{"compound": "gaseous SiF3(NEt2)⁺", "system": "doublet, cation of: (diethylamino)trifluorosilane", "method": "ωB97X-D3(BJ)", "energy of zero-point vibrations [eV]": 4.065}
{"compound": "gaseous WSF2⁺", "system": "doublet, cation of: difluorosulfidotungsten", "method": "ωB97X-D3(BJ)", "energy of zero-point vibrations [eV]": 0.166}
{"compound": "gaseous SnH3Cl⁺", "system": "doublet, cation of: chlorotrihydridotin", "method": "ωB97X-D3(BJ)", "energy of zero-point vibrations [eV]": 0.534, "harmonic wavenumber of the lowest-frequency vibration [cm-1]": 297, "harmonic wavenumber of the highest-frequency mode [cm-1]": 2116}
{"compound": "gaseous AsH2(OiPr)⁻", "system": "doublet, anion of: isopropoxyarsine", "method": "ωB97X-D3(BJ)", "remark": "the ion is at best metastable", "energy of zero-point vibrations [eV]": 2.997}
{"compound": "gaseous GaMe(NHMe)⁻", "system": "singlet, anion of: methyl(methylamido)gallium", "method": "ωB97X-D3(BJ)", "energy of zero-point vibrations [eV]": 2.354}
{"compound": "gaseous LuI⁻", "system": "doublet, anion of: lutetium monoiodide", "method": "ωB97X-D3(BJ)", "remark": "more diffuse functions might bind the anion more", "energy of zero-point vibrations [eV]": 0.010, "harmonic wave number ν̃_harm [cm-1]": 167}
{"compound": "gaseous Si(NH2)(NMe2)2⁻", "system": "singlet, anion of: amidobis(dimethylamido)silicon", "method": "ωB97X-D3(BJ)", "energy of zero-point vibrations [eV]": 5.158}
{"compound": "gaseous CrO2(OH)2⁻", "system": "doublet, anion of: dihydroxodioxochromium", "method": "ωB97X-D3(BJ)", "energy of zero-point vibrations [eV]": 0.907, "harmonic wavenumber of the lowest-frequency vibration [cm-1]": 124, "harmonic wavenumber of the highest-frequency mode [cm-1]": 3890}
{"compound": "gaseous IrCl3(OH)⁻", "system": "triplet, anion of: trichloro(hydroxo)iridium", "method": "ωB97X-D3(BJ)", "energy of zero-point vibrations [eV]": 0.486, "harmonic wavenumber of the lowest-frequency vibration [cm-1]": 51, "harmonic wavenumber of the highest-frequency mode [cm-1]": 3798}
{"compound": "gaseous Ga(C5Me5)Me2⁺", "system": "doublet, rearranged, cation of: dimethyl(pentamethylcyclopentadienyl)gallium", "method": "ωB97X-D3(BJ)", "energy of zero-point vibrations [eV]": 8.008}
{"compound": "gaseous HfCl(NMe2)⁺", "system": "doublet, cation of: chloro(dimethylamido)hafnium", "method": "ωB97X-D3(BJ)", "energy of zero-point vibrations [eV]": 2.284}
{"compound": "gaseous WF5(NEt2)⁺", "system": "doublet, cation of: (diethylamido)pentafluorotungsten", "method": "ωB97X-D3(BJ)", "remark": "the ion is at best metastable", "energy of zero-point vibrations [eV]": 4.152}
{"compound": "gaseous MoCpH⁺", "system": "quartet, cation of: (cyclopentadienyl)hydridomolybdenum", "method": "ωB97X-D3(BJ)", "energy of zero-point vibrations [eV]": 2.472}
{"compound": "gaseous HfF3(NH3)⁻", "system": "singlet, anion of: amminetrifluorohafnium", "method": "ωB97X-D3(BJ)", "energy of zero-point vibrations [eV]": 1.145, "harmonic wavenumber of the lowest-frequency vibration [cm-1]": 64, "harmonic wavenumber of the highest-frequency mode [cm-1]": 3638}
{"compound": "gaseous LaBr3⁺", "system": "doublet, cation of: lanthanum tribromide", "method": "ωB97X-D3(BJ)", "energy of zero-point vibrations [eV]": 0.057}
{"compound": "gaseous AlH(OEt)⁺", "system": "singlet, cation of: ethoxohydridoaluminium", "method": "ωB97X-D3(BJ)", "energy of zero-point vibrations [eV]": 2.123}
{"compound": "gaseous MoPhCl5", "system": "name: pentachloro(phenyl)molybdenum", "method": "ωB97X-D3(BJ)", "energy of zero-point vibrations [eV]": 2.676}
{"compound": "gaseous Ta(SiCl3)Cl4⁻", "system": "doublet, rearranged, anion of: tetrachloro(trichlorosilyl)tantalum", "method": "ωB97X-D3(BJ)", "energy of zero-point vibrations [eV]": 0.286}
{"compound": "gaseous SiF4(thf)⁻", "system": "doublet, in loosely held pieces, anion of: tetrafluoro(tetrahydrofuran)silicon", "method": "ωB97X-D3(BJ)", "remark": "the ion is at best metastable", "energy of zero-point vibrations [eV]": 3.514}
{"compound": "gaseous ZnEt2(OMe2)⁺", "system": "doublet, cation of: (dimethyl ether)diethylzinc", "method": "ωB97X-D3(BJ)", "energy of zero-point vibrations [eV]": 5.717}
{"compound": "gaseous c-C5F8⁺", "system": "doublet, cation of: octafluorocyclopentene", "method": "ωB97X-D3(BJ)", "energy of zero-point vibrations [eV]": 1.480}
{"compound": "gaseous CI⁺", "system": "singlet, cation of: iodomethylidyne radical", "method": "ωB97X-D3(BJ)", "energy of zero-point vibrations [eV]": 0.055, "harmonic wave number ν̃_harm [cm-1]": 892}
{"compound": "gaseous BaF2⁺", "system": "doublet, cation of: barium difluoride", "method": "ωB97X-D3(BJ)", "energy of zero-point vibrations [eV]": 0.064}
{"compound": "gaseous Y(NH2)3⁺", "system": "doublet, cation of: triamidoyttrium", "method": "ωB97X-D3(BJ)", "energy of zero-point vibrations [eV]": 1.986}